Computed values

Boltzmann equation in r2SCAN+rVV10 run on Cs3VTe4 (Pnma), temperature: 300 finished: mean κ_lat at T = 300 K obtained by solving the phonon Boltzmann equation with r2SCAN force constants = 0.18 W/mK, lowest directional κL at 300 K (r2SCAN, phonon BTE) = 0.17 W/mK, lattice thermal conductivity anisotropy ratio κ_max/κ_min at 300 K (BTE, r2SCAN) = 1.18, mean fractional phonon linewidth ⟨Γ/ω⟩ at T = 300 K from vdW-corrected r²SCAN = 6.8 %, off-diagonal share of the phonon thermal conductivity at 300 K (r2SCAN including dispersion interactions) = 59 %
Boltzmann equation in r2SCAN+rVV10 run on tetragonal HgCd2ZnSe4 (I-4, no. 82), temperature: 300 finished: mean κ_lat at T = 300 K obtained by solving the phonon Boltzmann equation with r2SCAN force constants = 1.32 W/mK, lowest directional κL at 300 K (r2SCAN, phonon BTE) = 1.09 W/mK, lattice thermal conductivity anisotropy ratio κ_max/κ_min at 300 K (BTE, r2SCAN) = 1.32, mean fractional phonon linewidth ⟨Γ/ω⟩ at T = 300 K from vdW-corrected r²SCAN = 3.7 %, relative coherence contribution to the lattice thermal conductivity at 300 K (BTE, r2SCAN) = 8.23 %
Boltzmann equation in r2SCAN+rVV10 run on orthorhombic CaPbSnTe3 (Imm2, no. 44), temperature: 300 finished: mean κ_lat at T = 300 K obtained by solving the phonon Boltzmann equation with r2SCAN force constants = 1.03 W/mK, lowest directional κL at 300 K (r2SCAN, phonon BTE) = 0.70 W/mK, lattice thermal conductivity anisotropy ratio κ_max/κ_min at 300 K (BTE, r2SCAN) = 2.32, mean fractional phonon linewidth at T = 300 K from r²SCAN Boltzmann transport calculations = 6.66 %, relative coherence contribution to the lattice thermal conductivity at 300 K (BTE, r2SCAN) = 20.70 %
Boltzmann equation in r2SCAN+rVV10 run on cubic BaCaSi (F-43m, no. 216), temperature: 300 finished: mean κ_lat at T = 300 K obtained by solving the phonon Boltzmann equation with r2SCAN force constants = 3.78 W/mK, lowest directional κL at 300 K (r2SCAN, phonon BTE) = 3.78 W/mK, lattice thermal conductivity anisotropy ratio κ_max/κ_min at 300 K (BTE, r2SCAN) = 1.00, mean fractional phonon linewidth ⟨Γ/ω⟩ at T = 300 K from vdW-corrected r²SCAN = 4.7 %, relative coherence contribution to the lattice thermal conductivity at 300 K (BTE, r2SCAN) = 3.23 %
Boltzmann equation in r2SCAN+rVV10 run on monoclinic HgS (C2/c, no. 15), temperature: 300 finished: mean κ_lat at T = 300 K obtained by solving the phonon Boltzmann equation with r2SCAN force constants = 1.48 W/mK, lowest directional κL at 300 K (r2SCAN, phonon BTE) = 0.76 W/mK, lattice thermal conductivity anisotropy ratio κ_max/κ_min at 300 K (BTE, r2SCAN) = 3.57, mean fractional phonon linewidth at T = 300 K from r²SCAN Boltzmann transport calculations = 5.89 %, relative coherence contribution to the lattice thermal conductivity at 300 K (BTE, r2SCAN) = 7.06 %
Boltzmann equation in r2SCAN run on triclinic GaSiP2ON5 (P1, no. 1), temperature: 300 finished: mean κ_lat at T = 300 K obtained by solving the phonon Boltzmann equation with r2SCAN force constants = 39.65 W/mK, lowest directional κL at 300 K (r2SCAN) = 32.3 W/mK, lattice thermal conductivity anisotropy ratio κ_max/κ_min at 300 K (BTE, r2SCAN) = 1.42, mean fractional phonon linewidth at T = 300 K from r²SCAN Boltzmann transport calculations = 0.57 %, relative coherence contribution to the lattice thermal conductivity at 300 K (BTE, r2SCAN) = 0.26 %
Boltzmann equation in r2SCAN+rVV10 run on cubic Mg3HgPo4 (P-43m, no. 215), temperature: 300 finished: mean κ_lat at T = 300 K obtained by solving the phonon Boltzmann equation with r2SCAN force constants = 0.80 W/mK, lowest directional κL at 300 K (r2SCAN, phonon BTE) = 0.80 W/mK, lattice thermal conductivity anisotropy ratio κ_max/κ_min at 300 K (BTE, r2SCAN) = 1.00, mean fractional phonon linewidth ⟨Γ/ω⟩ at T = 300 K from vdW-corrected r²SCAN = 4.6 %, relative coherence contribution to the lattice thermal conductivity at 300 K (BTE, r2SCAN) = 10.41 %
Boltzmann equation in r2SCAN run on Ra3GaN3 (Pnma), temperature: 300 finished: mean κ_lat at T = 300 K obtained by solving the phonon Boltzmann equation with r2SCAN force constants = 0.86 W/mK, lowest directional κL at 300 K (r2SCAN, phonon BTE) = 0.59 W/mK, lattice thermal conductivity anisotropy ratio κ_max/κ_min at 300 K (BTE, r2SCAN) = 1.98, mean fractional phonon linewidth at T = 300 K from r²SCAN Boltzmann transport calculations = 6.06 %, relative coherence contribution to the lattice thermal conductivity at 300 K (BTE, r2SCAN) = 27.86 %
Boltzmann equation in r2SCAN+rVV10 run on WMoS4 (R-3m), temperature: 300 finished: mean κ_lat at T = 300 K obtained by solving the phonon Boltzmann equation with r2SCAN force constants = 101.23 W/mK, mean fractional phonon linewidth ⟨Γ/ω⟩ at T = 300 K from vdW-corrected r²SCAN = 0.2 %, relative coherence contribution to the lattice thermal conductivity at 300 K (BTE, r2SCAN) = 0.08 %
Boltzmann equation in r2SCAN run on calcite-type AlBO3, temperature: 300 finished: mean κ_lat at T = 300 K obtained by solving the phonon Boltzmann equation with r2SCAN force constants = 44.33 W/mK, lowest directional κL at 300 K (r2SCAN, phonon BTE) = 42.58 W/mK, lattice thermal conductivity anisotropy ratio κ_max/κ_min at 300 K (BTE, r2SCAN) = 1.06, mean fractional phonon linewidth at T = 300 K from r²SCAN Boltzmann transport calculations = 0.55 %, relative coherence contribution to the lattice thermal conductivity at 300 K (BTE, r2SCAN) = 1.03 %
Boltzmann equation in r2SCAN run on rhombohedral KLuMg6S8 (R-3m, no. 166), temperature: 300 finished: mean κ_lat at T = 300 K obtained by solving the phonon Boltzmann equation with r2SCAN force constants = 9.60 W/mK, lowest directional κL at 300 K (r2SCAN) = 2.60 W/mK, maximum-to-minimum directional phonon thermal conductivity ratio at 300 K from the r²SCAN functional = 5, r2SCAN average phonon linewidth-to-frequency ratio at 300 K = 0.9 %, relative coherence contribution to the lattice thermal conductivity at 300 K (BTE, r2SCAN) = 1.69 %
Boltzmann equation in r2SCAN run on monoclinic Y2S3 (C2/m, no. 12), temperature: 300 finished: mean κ_lat at T = 300 K obtained by solving the phonon Boltzmann equation with r2SCAN force constants = 4.24 W/mK, lowest directional κL at 300 K (r2SCAN) = 1.82 W/mK, maximum-to-minimum directional phonon thermal conductivity ratio at 300 K from the r²SCAN functional = 3.8, r2SCAN average phonon linewidth-to-frequency ratio at 300 K = 1.4 %, relative coherence contribution to the lattice thermal conductivity at 300 K (BTE, r2SCAN) = 6.74 %
Boltzmann equation in r2SCAN run on cubic Sc2Pt2BiSb (F-43m, no. 216), temperature: 300, grain: 50 finished: mean κ_lat at T = 300 K obtained by solving the phonon Boltzmann equation with r2SCAN force constants = 7.67 W/mK, lowest directional κL at 300 K (r2SCAN, phonon BTE) = 7.67 W/mK, lattice thermal conductivity anisotropy ratio κ_max/κ_min at 300 K (BTE, r2SCAN) = 1.00, mean fractional phonon linewidth at T = 300 K from r²SCAN Boltzmann transport calculations = 0.68 %, r2SCAN orientationally averaged lattice thermal conductivity κ_lat for 50 nm grains at 300 K = 2.7 W/mK
Boltzmann equation in r2SCAN run on orthorhombic Zn2Pt2SnO8 (Pnnm, no. 58), temperature: 300 finished: mean κ_lat at T = 300 K obtained by solving the phonon Boltzmann equation with r2SCAN force constants = 15.73 W/mK, lowest directional κL at 300 K (r2SCAN) = 7.64 W/mK, maximum-to-minimum directional phonon thermal conductivity ratio at 300 K from the r²SCAN functional = 3.8, r2SCAN average phonon linewidth-to-frequency ratio at 300 K = 1.1 %, relative coherence contribution to the lattice thermal conductivity at 300 K (BTE, r2SCAN) = 2.18 %
Boltzmann equation in r2SCAN run on wurtzite GaN, temperature: 300, grain: 20 finished: mean κ_lat at T = 300 K obtained by solving the phonon Boltzmann equation with r2SCAN force constants = 230.62 W/mK, lowest directional κL at 300 K (r2SCAN, phonon BTE) = 229.76 W/mK, lattice thermal conductivity anisotropy ratio κ_max/κ_min at 300 K (BTE, r2SCAN) = 1.01, mean fractional phonon linewidth at T = 300 K from r²SCAN Boltzmann transport calculations = 0.17 %, relative coherence contribution to the lattice thermal conductivity at 300 K (BTE, r2SCAN) = 0.02 %, r2SCAN orientationally averaged lattice thermal conductivity κ_lat for 20 nm grains at 300 K = 21.1 W/mK [observed: thermal conductivity 2.3 W/(cm K) (wurtzite, 298 K)]
Boltzmann equation in r2SCAN+rVV10 run on trigonal Te3S (P3121, no. 152), temperature: 300 finished: mean κ_lat at T = 300 K obtained by solving the phonon Boltzmann equation with r2SCAN force constants = 1.10 W/mK, lowest directional κL at 300 K (r2SCAN, phonon BTE) = 0.84 W/mK, lattice thermal conductivity anisotropy ratio κ_max/κ_min at 300 K (BTE, r2SCAN) = 1.95, mean fractional phonon linewidth at T = 300 K from r²SCAN Boltzmann transport calculations = 2.23 %, relative coherence contribution to the lattice thermal conductivity at 300 K (BTE, r2SCAN) = 10.25 %